Computed values

crystal & case & method & remark & result \\
\hline
interstitial nitrogen at the coincidence boundary between RuAl(110) and the Si-terminated (111) surface of 3C-SiC & solute coverage 1 atom per 1.64 nm², 13:20 coincidence cell, 16.1° rotation, SiC strained 0.8% and -1.3% & r2SCAN & not checked against measurements; an idealized interface, with no sites tried inside the SiC; includes a transfer of charge that parted faces wouldn't have & free-surface segregation energy from an interstitial site in bulk RuAl (negative if bound) (solute on the SiC fracture surface) -1.73 eV \\
interstitial hydrogen at the coincidence boundary between RuAl(110) and the N-terminated TiN(111) surface & solute coverage 1 atom per 1.64 nm², 13:21 coincidence cell, 11.3° rotation, TiN strained 1.7% and -1.2% & r2SCAN & not checked against measurements; an idealized interface, with no sites tried inside the TiN; the host has moments that may be an artifact & free-surface segregation energy from an interstitial site in bulk RuAl (negative if bound) (solute on the TiN fracture surface) -1.69 eV \\